Simulation summary

compound  symmetry  theory  result
Au2AgAl  P4/mmm, no. 123  DFT (PBEsol)  formation energy per atom -0.26 eV per atom
Ga4P2AsSb  P3m1  PET-OMat-S (machine-learned potential)  min. optical phonon freq. at Γ (imag. as negative) 39.70 cm^-1